We ran r2SCAN meta-GGA on Ti₃VSi₄ (Pmmm, No. 47) and found that its formation energy is -0.46 eV per atom.

When Sb2SSeTe (R3m) is calculated with MACE-MPA-0+D3(BJ) (machine-learned potential), the elastic constant C44 is 26.47 GPa and the Poisson's ratio (Hill average) is 0.315.

We ran PET-MAD-S 1.6 (machine-learned potential) on VW₂MoSi₈ (P2/m, No. 10) (ε_biax = +2% in the (010) plane) and found that its energy relative to the unstrained cell is 15.39 meV/atom and its mean in-plane stress, positive in tension is 9.031 GPa.

When Ac₂ZnSn (Fm3̄m, No. 225) (ε_biax = -0.5% in the (001) plane) is calculated with DFT-LDA, the volume is 29.9 Å³ per atom.

When K₂S₃ (potassium trisulfide) (Cmc2₁, No. 36) (ε_biax = -1.5% in the (001) plane) is calculated with GGA-PBEsol (remark: without LO-TO splitting), the highest zone-center phonon is 450 cm⁻¹.

We ran GGA-PBE on Ni₄GeSi (Pmmn, No. 59) (+1.6% [010] uniaxial strain) and found that its lattice constant a is 3.955 Å, its lattice constant b is 5.123 Å, its lattice constant c is 6.869 Å, its density is 8.005 g/cm³, its mean distance to the nearest neighbour is 2.364 Å and its shortest distance from Ni to its first shell of neighbours is 2.257 Å.

When a sheet of Hf3SnS8 is calculated with GGA-PBEsol, the ionization energy is 6.46 eV.

When Sn2STe (P4/mmm) (on the lattice of Pb2STe) is calculated with GGA-PBEsol, the mean distance to the nearest neighbour is 3.104 Å and the mean distance from the Sn site to its 6 nearest neighbours is 3.104 Å.

We ran r²SCAN+SOC on SnSi₃C₂Ge₂ (P3m1, No. 156) (remark: doubtful: it includes the strain energy of another functional's geometry) and found that its formation energy is 0.19 eV per atom.

When HgSnN2 (P-6m2) is calculated with DFT-LDA, the mean Fermi velocity is 3.292 10⁵ m/s.

When TaSTe (P6̄m2, No. 187) is calculated with PBE+D3(BJ), the formation energy is -0.70 eV per atom.

We ran GGA-PBEsol on a nanosheet of WRe₂S₃Se₃ (+1% equibiaxial in-plane strain) (remark: doubtful) and found that its ionization energy is 4.54 eV.

When RuPdNi₂Ge₄ (Pm, No. 6) (ε_biax = -0.75% in the (001) plane) is calculated with GGA-PBEsol, the volume is 14.1 Å³ per atom.

We ran GGA-PBEsol on LaTaO₄ (lanthanum tantalate) (I4̄m2, No. 119) (+0.5% [110] uniaxial strain) and found that its mean transverse strain is -0.208 %.

When LiF (Fm-3m) at ambient pressure is measured, the band gap is 13.7 eV (single crystal, optical absorption). When LiF (Fm-3m) (at 10 GPa) is calculated with r2SCAN meta-GGA, the computed smallest direct gap is 11.69 eV.

We ran GGA-PBE on hcp ruthenium metal (P6₃/mmc, No. 194) (ε_biax = +3% in the (101̄0) plane) (remark: without LO-TO splitting) and found that its highest zone-center phonon is 200 cm⁻¹.

We ran DFT-LDA on Ti5C2N3 (I4/mmm) (remark: doubtful: it includes the strain energy of another functional's geometry) and found that its formation energy is -1.74 eV per atom.

We ran bond-order (force field) on Cd3Se2Te (P3m1) (+2.25% uniaxial strain along [0001]) and found that its volume is 29.8 Å³ per atom.

When osbornite (titanium mononitride) is calculated with GGA-PBEsol (remark: without LO-TO splitting), the highest zone-center phonon is 536 cm⁻¹.

We ran PET-OMAD-S (machine-learned potential) on Ag₂Cu₂Al (R3m, No. 160) (ε_biax = -0.8% in the (0001) plane) and found that its volume is 14.3 Å³ per atom.

We ran MACE-MPA-0 (machine-learned potential) on HfNb₃O₈ (Cmmm, No. 65) and found that its formation energy is -2.84 eV per atom.

When PtNiSi2 (Pmc21) (+3.6% uniaxial strain along [010]) is calculated with r2SCAN meta-GGA, the density of states within about 0.2 eV of the Fermi level is 0.276 states/eV per atom, the energy relative to the unstrained cell is 10.01 meV/atom and the uniaxial stress, positive in tension is 6.312 GPa.

When HfZr₂GeO₈ (P2/m, No. 10) is calculated with GGA-PBEsol, the electron effective mass is 0.63 electron masses.

We ran HSE06@PBE on TaNbO₅ (P2₁/m, No. 11) (-3.6% strain along [010], no Poisson relaxation) and found that its computed smallest direct gap is 4.862 eV.